Simulation summary

Within HSE06, La2Pd2PAsO2 (P4mm) is found to have a calculated electronic band gap of 0.00 eV. ZnGa2GeO6 (P-3m1) was studied in r2SCAN0, where its calculated electronic band gap equals 2.35 eV. HgWN2 (P6_3/mmc) was studied in HSE06, where its calculated electronic band gap equals 0.00 eV. NdCu2Ge2 (I4/mmm) was studied in HSE06, where its calculated electronic band gap equals 0.00 eV. Within HLE16, Al2O3 (P6_3/mmc) is found to have a calculated electronic band gap of 5.68 eV. Experiment gives Al2O3 (hR10, R-3c) a band gap of 8.7 eV (ceramic, >99% purity). Within PBEsol, MnNi2SnN (P4/mmm) is found to have a calculated electronic band gap of 0.00 eV. Within r2SCANh, SrLaNS (R3m) is found to have a calculated electronic band gap of 2.61 eV. CsKLi2Cl4 (Cmmm) was studied in PBEsol, where its calculated electronic band gap equals 4.15 eV. Within HSE06, TiRh2 (Cmmm) (+0.5% isotropic strain within the (001) plane) is found to have a calculated electronic band gap of 0.00 eV. rock salt GaN (Fm-3m) (+2% strain applied along the [001] axis) was studied in r2SCAN0, where its calculated electronic band gap equals 2.78 eV. Measurements on unstrained GaN (2H, P63mc) find a band gap of 3.4 eV. Within r2SCAN+SOC, YTiSi (P4/nmm) is found to have a calculated electronic band gap of 0.00 eV. Zr4CuZn (P4/mmm) was studied in HSE06, where its calculated electronic band gap equals 0.00 eV. NaAgCaPbCl6 (R3) was studied in DD-r2SCANH, where its calculated electronic band gap equals 6.49 eV. ordered Sc0.5Al0.5N (P3m1) (+1% isotropic strain within the (11-20) plane) was studied in HSE06, where its calculated electronic band gap equals 4.36 eV. Within rSCAN, BaMg2In2 (I4/mmm) is found to have a calculated electronic band gap of 0.00 eV. VWCN (P3m1) (uniaxial ε_[11-20] = +1.6%, ε_⊥ = 0) was studied in r2SCAN+SOC, where its calculated electronic band gap equals 0.00 eV. Within HSEsol, Ge2SnS2Te (P3m1) is found to have a calculated electronic band gap of 0.51 eV. GeSnSSe (R-3m) was studied in HSE06, where its calculated electronic band gap equals 0.00 eV. FrYSe2 (R-3m) was studied in HSE06, where its calculated electronic band gap equals 2.67 eV. Within vdW-DF-cx, Mg4IrPtSi2 (P-6m2) (same cell size and shape as Mg4IrPtAl2) is found to have a calculated electronic band gap of 0.00 eV. Within r2SCAN+SOC, AgCuIn2Te4 (I-4) (at a pressure of 4 GPa) is found to have a calculated electronic band gap of 0.45 eV. Within PBEsol, MnFeZn4 (P4/mmm) is found to have a calculated electronic band gap of 0.00 eV. Within HSE12s, RuIrAu2 (I-4m2) is found to have a calculated electronic band gap of 0.00 eV. MgGa2SiO6 (R3) was studied in PBEsol, where its calculated electronic band gap equals 3.63 eV.